{"compound": "CuPt-ordered Ga2AsP", "space_group": "#160", "method": "r2SCAN meta-GGA", "energy of the cheapest swap of two unlike atoms [eV]": 2.77}
{"compound": "Ru2Si", "space_group": "#62", "method": "r2SCAN meta-GGA", "energy of the cheapest swap of two unlike atoms [eV]": 1.59}
{"compound": "BiAsSe", "space_group": "Pnma", "method": "r2SCAN+rVV10", "energy of the cheapest swap of two unlike atoms [eV]": 0.49}
{"compound": "AlMn8NbHf2", "space_group": "#156", "system": "elements: metals", "method": "r2SCAN meta-GGA", "energy of the cheapest swap of two unlike atoms [eV]": 0.01}
{"compound": "G-phase Co16Ta6Ge7", "method": "r2SCAN meta-GGA", "energy of the cheapest swap of two unlike atoms [eV]": 1.55}
{"compound": "Sc2Mn3RhSi4", "space_group": "P-4m2", "method": "r2SCAN meta-GGA", "energy of the cheapest swap of two unlike atoms [eV]": 0.08}
{"compound": "Al10V", "space_group": "#227", "method": "r2SCAN meta-GGA", "energy of the cheapest swap of two unlike atoms [eV]": 2.82}
{"compound": "Heusler SnHfNi2", "method": "r2SCAN meta-GGA", "energy of the cheapest swap of two unlike atoms [eV]": 2.79}